{"formula": "gas-phase dissociative ionization e⁻ + MoO(Me-amd) → Mo(Me-amd)⁺ + O + 2 e⁻", "case": "Me-amd: N,N'-dimethylacetamidinato", "xc": "r2SCAN-D4//ωB97X-D3(BJ)", "remark": "not checked against measurements", "thermodynamic threshold energy at 0 K [eV]": 12.51}
{"formula": "the gas-phase dissociative ionization e⁻ + HfCl4(NMe3) → HfCl4 + NMe3⁺ + 2 e⁻", "xc": "B2GP-PLYP-D3(BJ)//ωB97X-D3(BJ)", "remark": "not checked against measurements", "thermodynamic threshold energy at 0 K [eV]": 8.89}
{"formula": "the gas-phase dissociative electron attachment e⁻ + Fe(CO)3(NH3) → Fe(CO)3⁻ + NH3", "xc": "r2SCAN-D4//ωB97X-D3(BJ)", "remark": "not checked against measurements; a ground state's spin is unsure", "thermodynamic threshold energy at 0 K [eV]": -0.58}
{"formula": "Br atom elimination from ZnClBr upon gas-phase electron capture to leave the ZnCl⁻ anion", "xc": "CCSD(T)//ωB97X-D3(BJ)", "remark": "not checked against measurements", "thermodynamic threshold energy at 0 K [eV]": 1.79}
{"formula": "polar dissociation of an isolated RuO2(OH)2 molecule to RuO2(OH)⁺ and OH⁻ by electron impact", "xc": "PBE0-D3(BJ)//ωB97X-D3(BJ)", "remark": "not checked against measurements", "thermodynamic threshold energy at 0 K [eV]": 11.27}
{"formula": "gas-phase dissociative electron attachment e⁻ + HfCl2(OMe)2 → HfCl(OMe)2⁻ + Cl", "xc": "ωB97M-V//ωB97X-D3(BJ)", "remark": "not checked against measurements", "thermodynamic threshold energy at 0 K [eV]": 4.74}
{"formula": "the gas-phase dissociative ionization e⁻ + CHBrI2 → CHI2⁺ + Br + 2 e⁻", "xc": "r2SCAN-D4//ωB97X-D3(BJ)", "thermodynamic threshold energy at 0 K [eV]": 10.14}
{"formula": "gas-phase dissociative electron attachment e⁻ + c-C2H4O → C2H3O⁻ (SMILES [CH]1CO1) + H", "case": "parent molecule: ethylene oxide", "xc": "B2GP-PLYP-D3(BJ)//ωB97X-D3(BJ)", "remark": "not checked against measurements", "thermodynamic threshold energy at 0 K [eV]": 3.93}
{"formula": "gas-phase dissociative electron attachment e⁻ + NEt3 → CH3CH2N(CH2CH2)CH2CH3 + H⁻", "case": "parent molecule: triethylamine", "xc": "B2GP-PLYP-D3(BJ)//ωB97X-D3(BJ)", "remark": "not checked against measurements", "thermodynamic threshold energy at 0 K [eV]": 3.68}
{"formula": "loss of F⁻ from SiF2(NH3) on gas-phase electron attachment to leave neutral SiF(NH3)", "xc": "B2GP-PLYP-D3(BJ)//ωB97X-D3(BJ)", "remark": "not checked against measurements", "thermodynamic threshold energy at 0 K [eV]": 3.08}
{"formula": "gas-phase dissociative ionization e⁻ + SiH(OMe)3 → Si(OMe)3⁺ + H + 2 e⁻", "xc": "B2GP-PLYP-D3(BJ)//ωB97X-D3(BJ)", "remark": "not checked against measurements", "thermodynamic threshold energy at 0 K [eV]": 10.02}
{"formula": "loss of Cl⁻ from VCl3I on gas-phase electron attachment to leave neutral VCl2I", "xc": "B2GP-PLYP-D3(BJ)//ωB97X-D3(BJ)", "remark": "not checked against measurements", "thermodynamic threshold energy at 0 K [eV]": 0.04}